{"compound": "Sc2RhIn", "space_group": "Fm-3m, #225", "method": "r²SCAN+rVV10", "shear modulus [GPa]": 33, "Young's modulus [GPa]": 89}
{"compound": "Ti2Mn3Ge", "space_group": "P6_3/mmc, #194", "method": "DFT-r2SCAN", "remark": "the magnetic order is undecided", "largest atomic moment [μB]": 2.62, "magnetisation [T]": 0.14, "size of the spin polarisation at Fermi level [%]": 29}
{"compound": "Ba2GaGeN", "space_group": "P21/m", "method": "DFT-r2SCAN", "formation energy [eV/atom]": -0.66}
{"compound": "Be2Pb2AsP3", "space_group": "C2, #5", "method": "the Bethe-Salpeter equation for an X-ray absorption spectrum (on r²SCAN's bands)", "cross-section at the first peak of the Be K edge by the Bethe-Salpeter equation [Mb]": 1.80}
{"compound": "In2Ga4O9", "space_group": "P-3c1, #165", "method": "DFT-r2SCAN", "free path beyond which half of the heat is carried at 300 K by the Boltzmann equation in r2SCAN [nm]": 43.7, "share of the heat-carrying phonons' scattering that is by four-phonon collisions at 300 K by the Boltzmann equation in r2SCAN [%]": 6.8}
{"compound": "Hf4CdZn(010)", "space_group": "Cmmm, #65", "method": "DFT-r2SCAN", "surface energy [J/m2]": 1.55}
{"compound": "Y2CrO6", "space_group": "I-42m, #121", "method": "r²SCAN+U", "density [g/cm³]": 4.45, "energy above competing phases [meV/atom]": 8}
{"compound": "wurtzite-derived Zn3WN4", "method": "MPB, on r²SCAN with the gap of HSE06", "least pitch of two waveguides at 532 nm [nm]": 578}
{"compound": "LiAgO", "space_group": "I4/mmm, #139", "system": "temperature: 300, mass of: Ag, mass: 27.0", "method": "Boltzmann equation in r²SCAN, with Ag's mass set to 27", "share of the lattice thermal conductivity that is tunnelling between modes at 300 K by the Boltzmann equation in r2SCAN, with one element's mass changed [%]": 5.94, "share of the heat-carrying phonons' scattering that is by four-phonon collisions at 300 K by the Boltzmann equation in r2SCAN, with one element's mass changed [%]": 13.0, "free path beyond which half of the heat is carried at 300 K by the Boltzmann equation in r2SCAN, with one element's mass changed [nm]": 31.4, "lattice thermal conductivity along a at 300 K by the Boltzmann equation in r2SCAN, with one element's mass changed [W/(m K)]": 6.46, "lattice thermal conductivity along b at 300 K by the Boltzmann equation in r2SCAN, with one element's mass changed [W/(m K)]": 6.46, "lattice thermal conductivity along c at 300 K by the Boltzmann equation in r2SCAN, with one element's mass changed [W/(m K)]": 6.63}
{"compound": "CaPo", "space_group": "Fm-3m", "system": "temperature: 300, mass of: Po, mass: 40.0", "method": "Boltzmann equation in r²SCAN, with Po's mass set to 40", "share of the lattice thermal conductivity that is tunnelling between modes at 300 K by the Boltzmann equation in r2SCAN, with one element's mass changed [%]": 0.67, "share of the heat-carrying phonons' scattering that is by four-phonon collisions at 300 K by the Boltzmann equation in r2SCAN, with one element's mass changed [%]": 19.3, "free path beyond which half of the heat is carried at 300 K by the Boltzmann equation in r2SCAN, with one element's mass changed [nm]": 26.7, "lattice thermal conductivity along a at 300 K by the Boltzmann equation in r2SCAN, with one element's mass changed [W/(m K)]": 12.92, "lattice thermal conductivity along b at 300 K by the Boltzmann equation in r2SCAN, with one element's mass changed [W/(m K)]": 12.92, "lattice thermal conductivity along c at 300 K by the Boltzmann equation in r2SCAN, with one element's mass changed [W/(m K)]": 12.92}
{"compound": "Cd3BeTe4", "space_group": "I-42m, #121", "system": "temperature: 300", "method": "DFT-r2SCAN", "lattice thermal conductivity in its best direction at 300 K by the Boltzmann equation in r2SCAN [W/(m K)]": 4.61, "mean lattice thermal conductivity with one isotope of each element at 300 K by the Boltzmann equation in r2SCAN [W/(m K)]": 4.45, "share of the heat-carrying phonons' scattering that is by four-phonon collisions at 300 K by the Boltzmann equation in r2SCAN [%]": 19.6, "free path beyond which half of the heat is carried at 300 K by the Boltzmann equation in r2SCAN [nm]": 106.0, "lattice thermal conductivity along a at 300 K by the Boltzmann equation in r2SCAN [W/(m K)]": 4.61, "lattice thermal conductivity along b at 300 K by the Boltzmann equation in r2SCAN [W/(m K)]": 4.61}
{"compound": "Ge3Sb4O12", "space_group": "I-43d, #220", "method": "HSEsol", "formation energy [eV/atom]": -1.55}
{"compound": "Cu2NiSiO5", "space_group": "C2/m", "method": "Boltzmann equation in r²SCAN+U", "share of the lattice thermal conductivity that is tunnelling between modes at 300 K by the Boltzmann equation in r2SCAN+U [%]": 5.34, "mean width of the phonons, as a share of their frequency, in r2SCAN+U at 300 K [%]": 2.3}
{"compound": "Hf3Sn", "space_group": "Cmcm", "method": "DFT-r2SCAN", "formation energy [eV/atom]": -0.26}
{"compound": "zinc-blende beryllium polonide", "space_group": "F-43m, #216", "method": "r²SCAN, for one domain at 0 K", "size of the longitudinal piezoelectric coefficient d along c [pC/N]": 0.0}
{"compound": "ZnGaAlTe4", "space_group": "I-4", "method": "DFT-r2SCAN", "formation energy [eV/atom]": -0.52}